DFT results

amorphous-phase InGaZnO₄, O atom (neighbours Ga at 1.90 Å (which has 4 O), Zn at 2.05 Å (4 O), In at 2.16 Å (5 O), In at 2.30 Å (6 O)), defect-free, quenched sample 3 by r²SCAN ΔSCF (remark: not checked against measurements; a learned potential made the glass) → O 1s binding energy relative to the average for oxygen in the defect-free film 0.28 eV